First-principles data

Formula & Symmetry & System & Method & Remark & Result & experimental value \\
\hline
rhombohedral Cd₂AsI & R3m & - & DFT (PBEsol) & - & isotropic shear modulus μ (Hill approximation) 7.56 GPa; VRH Young's modulus 20.72 GPa; elastic stiffness coefficient c11 61.09 GPa; elastic stiffness coefficient c12 37.11 GPa; elastic stiffness coefficient c13 10.12 GPa; elastic stiffness coefficient c33 30.47 GPa & - \\
orthorhombic GaAl₂Sb₂As & Imm2 & - & DFT (PBE) & - & isotropic shear modulus μ (Hill approximation) 31.57 GPa; VRH Young's modulus 78.79 GPa; Poisson's ratio from the Hill-averaged bulk and shear moduli 0.248; hardness (Vickers, empirical estimate) 4.767 GPa; longitudinal acoustic velocity (polycrystalline average) 4.637 km/s & - \\
Ge5C3 & Pmm2 & - & GFN1-xTB (tight binding) & - & isotropic shear modulus μ (Hill approximation) 72.52 GPa; VRH Young's modulus 181.2 GPa & - \\
trigonal CdZn₂Se₃ & P3m1 & - & Stillinger-Weber (force field) & - & isotropic shear modulus μ (Hill approximation) 29.73 GPa; VRH Young's modulus 76.92 GPa; elastic stiffness coefficient c11 114.4 GPa; elastic stiffness coefficient c12 45.24 GPa; elastic stiffness coefficient c13 36.57 GPa; elastic stiffness coefficient c33 96.55 GPa & - \\
hexagonal YSi₂ (yttrium disilicide) & P6/mmm & - & PET-OMAD-S (machine-learned potential) & - & isotropic shear modulus μ (Hill approximation) 19.94 GPa; VRH Young's modulus 55.53 GPa; elastic stiffness coefficient c11 120.8 GPa; elastic stiffness coefficient c12 113.0 GPa; elastic stiffness coefficient c13 44.59 GPa; elastic stiffness coefficient c33 135.7 GPa & - \\
rock-salt indium(III) nitride & - & - & DFT (PBE) & - & isotropic shear modulus μ (Hill approximation) 94.82 GPa; VRH Young's modulus 237.6 GPa; elastic stiffness coefficient c11 250.9 GPa; elastic stiffness coefficient c12 115.1 GPa; elastic stiffness coefficient c44 118.6 GPa; Poisson's ratio from the Hill-averaged bulk and shear moduli 0.253 & - \\
hexagonal Be₂TaVGa₂ & P6̄m2 & - & MACE-MPA-0 (machine-learned potential) & - & isotropic shear modulus μ (Hill approximation) 101.6 GPa; VRH Young's modulus 251.2 GPa; elastic stiffness coefficient c11 297.7 GPa; elastic stiffness coefficient c12 75.86 GPa; elastic stiffness coefficient c13 123.3 GPa; elastic stiffness coefficient c33 199.6 GPa & - \\
zinc-blende hafnium monocarbide & - & - & PET-OMat-S (machine-learned potential) & - & isotropic shear modulus μ (Hill approximation) 47.72 GPa; VRH Young's modulus 129.7 GPa; elastic stiffness coefficient c11 193.8 GPa; elastic stiffness coefficient c12 133.2 GPa; elastic stiffness coefficient c44 64.72 GPa; Poisson's ratio from the Hill-averaged bulk and shear moduli 0.359 & HfC (Fm-3m): Poisson's ratio 0.17 (298 K); HfC (rock salt, Fm-3m): shear modulus 179 GPa, Young's modulus 424 GPa \\
tetragonal Ge₃Si & P4̄m2 & - & GFN1-xTB (tight binding) & - & isotropic shear modulus μ (Hill approximation) 36.51 GPa; VRH Young's modulus 93.81 GPa; elastic stiffness coefficient c11 126.2 GPa; elastic stiffness coefficient c12 38.10 GPa; elastic stiffness coefficient c13 54.22 GPa; elastic stiffness coefficient c33 108.5 GPa & - \\
monoclinic ZrTa₂N₃ & C2/m & - & MACE-MPA-0 (machine-learned potential) & - & isotropic shear modulus μ (Hill approximation) 65.08 GPa; VRH Young's modulus 182.2 GPa; Poisson's ratio from the Hill-averaged bulk and shear moduli 0.400; longitudinal acoustic velocity (polycrystalline average) 5.708 km/s; aggregate shear-wave velocity VS 2.330 km/s; ΘD (elastic) 348.6 K & - \\
PdRuSi2 & P21/m & - & PET-OMat-S (machine-learned potential) & - & isotropic shear modulus μ (Hill approximation) 81.95 GPa; VRH Young's modulus 211.6 GPa & - \\
orthorhombic MgHfO₃ (magnesium hafnate) & Cmce & - & MACE-MPA-0 (machine-learned potential) & - & isotropic shear modulus μ (Hill approximation) 71.00 GPa; VRH Young's modulus 178.0 GPa; Poisson's ratio from the Hill-averaged bulk and shear moduli 0.253; longitudinal acoustic velocity (polycrystalline average) 5.661 km/s; aggregate shear-wave velocity VS 3.255 km/s; ΘD (elastic) 464.6 K & - \\
tetragonal Al₃NAs₂ & I4̄m2 & - & PW91 & - & isotropic shear modulus μ (Hill approximation) 47.69 GPa; VRH Young's modulus 121.0 GPa; elastic stiffness coefficient c11 166.9 GPa; elastic stiffness coefficient c12 44.52 GPa; elastic stiffness coefficient c13 64.87 GPa & - \\
tetragonal Ba₂AlTaO₆ (barium aluminum tantalate) & P4/mmm & - & MACE-MPA-0 (machine-learned potential) & - & isotropic shear modulus μ (Hill approximation) 96.42 GPa; VRH Young's modulus 237.7 GPa; Poisson's ratio from the Hill-averaged bulk and shear moduli 0.233; longitudinal acoustic velocity (polycrystalline average) 6.209 km/s; aggregate shear-wave velocity VS 3.666 km/s; ΘD (elastic) 509.2 K & - \\
monoclinic Os₂GaP & P2₁ & - & MACE-MPA-0 (machine-learned potential) & - & isotropic shear modulus μ (Hill approximation) 67.39 GPa; VRH Young's modulus 180.2 GPa; Poisson's ratio from the Hill-averaged bulk and shear moduli 0.337; longitudinal acoustic velocity (polycrystalline average) 4.417 km/s; aggregate shear-wave velocity VS 2.191 km/s; ΘD (elastic) 302.1 K & - \\
monoclinic TiHfMoSi₆ & P2 & - & PET-MAD-S 1.6 (machine-learned potential) & - & isotropic shear modulus μ (Hill approximation) 125.1 GPa; VRH Young's modulus 294.7 GPa; Poisson's ratio from the Hill-averaged bulk and shear moduli 0.178; longitudinal acoustic velocity (polycrystalline average) 7.098 km/s; aggregate shear-wave velocity VS 4.443 km/s; ΘD (elastic) 600.4 K & - \\
rhombohedral Sn₂SSe & R3̄m & - & DFT (PBE) & - & isotropic shear modulus μ (Hill approximation) 29.91 GPa; VRH Young's modulus 75.03 GPa; elastic stiffness coefficient c11 88.42 GPa; elastic stiffness coefficient c12 26.38 GPa; elastic stiffness coefficient c13 37.86 GPa; elastic stiffness coefficient c33 76.50 GPa & - \\
hexagonal Y₄P₂O₃ & P6̄m2 & - & MACE-MPA-0 (machine-learned potential) & - & isotropic shear modulus μ (Hill approximation) 36.49 GPa; VRH Young's modulus 98.11 GPa; elastic stiffness coefficient c11 162.9 GPa; elastic stiffness coefficient c12 75.74 GPa; elastic stiffness coefficient c13 72.16 GPa; elastic stiffness coefficient c33 179.6 GPa & - \\
trigonal MgZnO₂ & P3m1 & - & MACE-MPA-0 (machine-learned potential) & - & isotropic shear modulus μ (Hill approximation) 43.45 GPa; VRH Young's modulus 116.9 GPa; elastic stiffness coefficient c11 194.5 GPa; elastic stiffness coefficient c12 107.1 GPa; elastic stiffness coefficient c13 90.06 GPa; elastic stiffness coefficient c33 173.7 GPa & - \\
SnO2 & P42/mnm & on the lattice of PbO2 & PET-OMAD-S (machine-learned potential) & - & isotropic shear modulus μ (Hill approximation) 55.55 GPa; VRH Young's modulus 131.3 GPa; elastic stiffness coefficient c11 90.16 GPa; elastic stiffness coefficient c12 35.80 GPa; elastic stiffness coefficient c13 54.96 GPa; elastic stiffness coefficient c33 204.1 GPa & unstrained SnO2 (rutile, P42/mnm): shear modulus 101.67 GPa (298 K, Hill average from single-crystal constants, ultrasonic pulse) \\
simple cubic elemental bismuth & - & - & SevenNet-0 (machine-learned potential) & - & isotropic shear modulus μ (Hill approximation) 20.49 GPa; VRH Young's modulus 53.05 GPa; elastic stiffness coefficient c11 110.3 GPa; elastic stiffness coefficient c12 9.37 GPa; elastic stiffness coefficient c44 10.04 GPa; Poisson's ratio from the Hill-averaged bulk and shear moduli 0.294 & Bi (R-3m): shear modulus 12 GPa (cast), Young's modulus 32 GPa (in tension); Bi (rhombohedral): Poisson's ratio 0.33 (polycrystal, derived from measured elastic moduli) \\
monoclinic Y₂Cl₃Br₃ & Pm & - & PET-MAD-S 1.6 (machine-learned potential) & - & isotropic shear modulus μ (Hill approximation) 11.48 GPa; VRH Young's modulus 27.81 GPa & - \\
monoclinic SnSi₃C₂Ge₂ & Cm & - & SevenNet-l3i5 (machine-learned potential) & doubtful: it relaxed to a cell whose proportions differ from the given one's by over 8% & isotropic shear modulus μ (Hill approximation) 40.75 GPa; VRH Young's modulus 107.8 GPa & - \\
monoclinic Li₂InGaO₄ & C2/m & - & MACE-MPA-0 (machine-learned potential) & - & isotropic shear modulus μ (Hill approximation) 55.37 GPa; VRH Young's modulus 139.6 GPa; Poisson's ratio from the Hill-averaged bulk and shear moduli 0.261; longitudinal acoustic velocity (polycrystalline average) 5.693 km/s; aggregate shear-wave velocity VS 3.238 km/s; ΘD (elastic) 492.3 K & - \\